First-principles data

rMS-RPBEl run on NbVC2 in Pmmn, (4,4) superlattice finished: volume = 10.2 Å³ per atom
r2SCAN run on Ta4VW in Pmmm, (1,1) superlattice finished: volume = 16.9 Å³ per atom
SCAN run on PdAuSn8 in C222, (1,1) superlattice finished: volume = 24.4 Å³ per atom
SevenNet-l3i5 (machine-learned potential) run on NaLiB2C2 in P-3m1, (3,3) superlattice finished: volume = 8.6 Å³ per atom
HSE06 run on BaCdSb2 in P4/nmm finished: volume = 32.3 Å³ per atom
PET-OMAD-S (machine-learned potential) run on PdAg2Au2 in Pmmm, 1 + 1 superlattice finished: volume = 16.2 Å³ per atom
PBEsol run on ordered Zn0.5Cd0.5S in P4/mmm, (1,1) superlattice finished: volume = 18.0 Å³ per atom
EAM (force field) run on Ti2Cu5Ni5 in Pmma, (2,2) superlattice finished: volume = 12.2 Å³ per atom
r2SCAN run on AgPSe in Pnma finished: volume = 22.7 Å³ per atom
PBEsol run on SrZrAs2 in P6_3/mmc finished: volume = 24.1 Å³ per atom
PBEsol run on PdAg2Se in Cmcm finished: volume = 17.6 Å³ per atom
HSE06 run on Cu2AlInBr8 in C2, 1 + 1 superlattice finished: volume = 33.7 Å³ per atom
PBEsol run on RuSi2 in P4/mmm finished: volume = 14.2 Å³ per atom
rev-vdW-DF2 run on HfZrTi2Te8 in P2/m, (2,2) superlattice finished: volume = 28.1 Å³ per atom
SevenNet-0 (machine-learned potential) run on Sr2GaNbO6 in Fm-3m finished: volume = 12.8 Å³ per atom
r2SCAN+SOC run on V3Mo3Si2 in R-3, (2,2) superlattice finished: volume = 13.6 Å³ per atom